Computed values

Within r²SCAN, orthorhombic Ba2CuSn3(111) surface (Fmmm) is found to have a WF of 3.11 eV.
cubic V6RhCu(111) surface (Pm-3) was studied in r²SCAN, where its WF equals 4.02 eV.
Within r²SCAN, CrB-type ZrSi(111) surface is found to have a WF of 4.12 eV.
Within r²SCAN, cubic Sc6Al2O(111) surface (Fm-3m) is found to have a WF of 3.74 eV.
MAB phase Mn2AlB2(061) surface was studied in r²SCAN, where its WF equals 4.39 eV.
Within r²SCAN, triclinic Ti4Ir3(21-1) surface (P-1) is found to have a WF of 4.35 eV.
hexagonal Ni3In(21-30) surface (P63/mmc) was studied in r²SCAN, where its WF equals 4.26 eV.
tetragonal Ti3P(100) surface (P42/n) was studied in r²SCAN, where its WF equals 3.55 eV.
Within r²SCAN, hexagonal LaPdSn(10-10) surface (P-62m) is found to have a WF of 2.71 eV.
Within r²SCAN, hexagonal Ag3Al(0001) surface (P63/mmc) is found to have a WF of 4.66 eV.
orthorhombic YAlC(001) surface (Cmcm) was studied in r2SCAN+rVV10, where its WF equals 3.59 eV.
orthorhombic NbMoB(041) surface (Cmcm) was studied in r²SCAN, where its WF equals 4.85 eV.